Calculations on a •N≡Ga3 center near the interface of Al2O3 on Al0.25Ga0.75N(0001) (1.0 Å into the Al0.25Ga0.75N from interface 2, the N face, (000-1), of Al0.25Ga0.75N against Al2O3, total charge 0, reaction: N• + H2 → N-H + H) with r2SCAN+rVV10 (remark: one path at one site in one model; a doubtful saddle; no saddle lies above both ends; not checked against measurements) yield a reverse reaction barrier of 0.53 eV.